Simulation summary

## F/AlN(0001) at θ = 0.75 F per surface Al, surface Al atom (bonded to F and 3 N; 1.7 Å below the adsorbate-free surface's top heavy atom; one of 2 alike) beside intact adsorbed MoO2Cl2, coverage 1.00 per nm²
r²SCAN on r²SCAN+rVV10 geometries results
remark: the slab has an unscreened polarization field; a bond of the surface opens
Bader charge of Al (ground state): 2.43 e
Bader charge of Al (with the core hole, counting its charge): 2.78 e
range of the initial-state Al 2p3/2 shifts over the like atoms (highest less lowest): 0.10 eV